DFT results

crystal, space group, system, functional, remark, result
PbGe8C7, #156, -, DFT (LDA), -, computed bandgap 0.0 eV
SnCd2STe2, P-3m1, on the lattice of SnGe2STe2, DFT (r2SCAN), -, average distance from each atom to its closest neighbor 2.915 Å; mean distance d_avg of the 6 nearest atoms from the Cd site 2.903 Å
NiPd2Fe, #10, -, PBEsol+DMFT, -, largest long-lived d-shell local moment in the paramagnetic state 2.833 μ_B; largest instantaneous d-electron local moment 2.963 μ_B
AlNiPd6, #123, -, DFT (PBEsol), -, average volume per atom 14 Å³ per atom
Ta2Ba4O9, #176, "ε_[1-100] = -1.2%, uniaxial", DFT (r2SCAN), without LO-TO splitting, highest-frequency Γ mode without LO–TO splitting 807 cm⁻¹
Cu3FeTa4, #123, keeping the Zr4FeCu3 lattice, DFT (r2SCAN), -, average distance from each atom to its closest neighbor 2.804 Å; average distance from the Ta site to the atoms in its nearest-neighbour shell 2.929 Å
ScMn2B6, Immm, no spin, DFT (LDA), -, DOS near EF (about ±0.4 eV) 0.480 states/eV per atom
LaIn2BiTe4, P2/m, -, DFT (PBEsol), -, formation enthalpy -0.6 eV per atom
MoCs2I6, #164, keeping the Cs2UI6 lattice, PBEsol+SOC, -, net spin moment 0.2 μB per atom
C19H15NO6S4, #2, -, DFT (PBEsol), -, computed smallest direct gap 0.800 eV
V3Fe, Pm-3n, -, DFT (PBEsol), -, formation enthalpy -0.2 eV per atom
AlPd7, #139, -, SCAN+rVV10, -, computed bandgap 0.0 eV